First-principles data

* Ag4CdSn [F-43m, cubic]: DFT (r2SCAN) root-mean-square Fermi speed ⟨v_F²⟩^(1/2) 10.94 10⁵ m/s, ωp,a 5.77 eV, plasma frequency along the b axis 5.77 eV, intraband plasma frequency for c-axis polarisation 5.77 eV
* ReGe2 [C2/m, monoclinic]: DFT (r2SCAN) root-mean-square Fermi speed ⟨v_F²⟩^(1/2) 2.34 10⁵ m/s, ωp,a 1.63 eV, plasma frequency along the b axis 1.45 eV, intraband plasma frequency for c-axis polarisation 2.44 eV
* PtZn4 [I4/m, tetragonal]: DFT (r2SCAN) root-mean-square Fermi speed ⟨v_F²⟩^(1/2) 10.61 10⁵ m/s, ωp,a 6.68 eV, plasma frequency along the b axis 6.68 eV, intraband plasma frequency for c-axis polarisation 6.34 eV
* Hf2WOs [Fm-3m, cubic]: DFT (r2SCAN) root-mean-square Fermi speed ⟨v_F²⟩^(1/2) 6.09 10⁵ m/s
* germanium ditelluride [P-3m1, trigonal]: DFT (r2SCAN) root-mean-square Fermi speed ⟨v_F²⟩^(1/2) 11.60 10⁵ m/s, ωp,a 7.75 eV, plasma frequency along the b axis 7.75 eV, intraband plasma frequency for c-axis polarisation 8.90 eV
* CuAl4 [Cmmm]: DFT (r2SCAN) root-mean-square Fermi speed ⟨v_F²⟩^(1/2) 11.02 10⁵ m/s, ωp,a 8.59 eV, plasma frequency along the b axis 8.79 eV, intraband plasma frequency for c-axis polarisation 7.59 eV
* CdAl3Sb4 [I-42m]: DFT (r2SCAN) root-mean-square Fermi speed ⟨v_F²⟩^(1/2) 4.48 10⁵ m/s, ωp,a 3.09 eV, plasma frequency along the b axis 3.09 eV, intraband plasma frequency for c-axis polarisation 2.78 eV
* CuAg2Au3 [P4/mmm, tetragonal]: DFT (r2SCAN) root-mean-square Fermi speed ⟨v_F²⟩^(1/2) 12.81 10⁵ m/s
* TiNbS3 [P3m1, trigonal]: DFT (r2SCAN) root-mean-square Fermi speed ⟨v_F²⟩^(1/2) 2.56 10⁵ m/s, ωp,a 1.72 eV, plasma frequency along the b axis 1.72 eV, intraband plasma frequency for c-axis polarisation 0.59 eV
* cubic tin monophosphide: DFT (r2SCAN) root-mean-square Fermi speed ⟨v_F²⟩^(1/2) 14.65 10⁵ m/s, ωp,a 8.87 eV, plasma frequency along the b axis 8.87 eV, intraband plasma frequency for c-axis polarisation 8.87 eV
* KTa2RuTe3 [Pm, monoclinic]: DFT (r2SCAN) root-mean-square Fermi speed ⟨v_F²⟩^(1/2) 2.32 10⁵ m/s, ωp,a 0.66 eV, plasma frequency along the b axis 2.65 eV, intraband plasma frequency for c-axis polarisation 0.42 eV, ratio of the largest to the intermediate plasma frequency (r2SCAN) 4.0
* Zr5S8 [R-3m, rhombohedral]: DFT (r2SCAN) root-mean-square Fermi speed ⟨v_F²⟩^(1/2) 5.87 10⁵ m/s, ωp,a 3.75 eV, plasma frequency along the b axis 3.75 eV, intraband plasma frequency for c-axis polarisation 3.47 eV